{"compound": "Cs2AgLaCl6", "space_group": "Fm-3m", "method": "RPBE", "bulk modulus [GPa]": 21}